Computed values

HSE06, with a core hole predicts that Bi₅LaO₉ [Cm] has a range of the O 1s binding energies over the sites in HSE06 of 1.30 eV.
HSE06, with a core hole gives Nb₂O₅ [C2] a range of the O 1s binding energies over the sites in HSE06 of 0.26 eV.
HSE06, with a core hole gives Na2CeO3 [C2/c] a range of the O 1s binding energies over the sites in HSE06 of 0.04 eV.
HSE06, with a core hole gives SnNb2O6 [C2/c] a range of the O 1s binding energies over the sites in HSE06 of 0.11 eV.
HSE06, with a core hole predicts that MoLaO₄ [C2/c] has a range of the O 1s binding energies over the sites in HSE06 of 0.30 eV.
HSE06, with a core hole gives TiHf₂O₆ [P4₂/mnm] a range of the O 1s binding energies over the sites in HSE06 of 0.18 eV.
HSE06, with a core hole predicts that ThCe₂O₆ [Immm] has a range of the O 1s binding energies over the sites in HSE06 of 0.07 eV.